Computed values

## a free-standing (10-10) film of 6 cation layers cut from wurtzite (P63mc) ZnO, 2×1 cell, bare, doped with 1 Ga for Zn and 1 N for O per 34 Å² cell, dopants in the middle layers
PBEsol on r2SCAN+rVV10 geometries results
remark: not checked against measurements
solution energy (taking up β-Ga2O3 and NH3 and giving off wurtzite ZnO and H2O): 1.215 eV per Ga
size of the change in the vacuum-level discontinuity caused by doping: 0.38 eV

## isolated slab with 6 metal-atom layers built from bulk P42/nmc Hf0.5Zr0.5O2 in the (101) orientation, orientation referred to a 3.6 × 3.6 × 5.2 Å cell, alternate Hf and Zr planes, clean slab, 2 Ga replacing Hf and 1 O vacancy per 45 Å² lateral cell, dopants in the second cation plane
PBEsol on r2SCAN+rVV10 geometries results
remark: not checked against measurements; the doped film is only metastable
Ga incorporation energy per Ga (β-Ga2O3 in, monoclinic HfO2 out): 0.454 eV per Ga
change in the vacuum level difference across the slab relative to the undoped slab (surface closer to the dopants minus surface farther away): -0.74 eV

## unsupported (001) nanosheet comprising 6 cationic layers of orthorhombic Pca21-ZrO2, polar direction [001], 1×2 periodicity, 2 each of OH⁻/H⁺ adsorbed on the positive/negative surface, 2 Zr-site Ga and 1 V_O, all per 53 Å² cell, dopants in the film's center
r2SCAN+rVV10 results
remark: not checked against measurements; the doped film is only metastable; includes a rearrangement of a face
Ga incorporation energy per Ga (β-Ga2O3 in, monoclinic ZrO2 out): 0.835 eV per Ga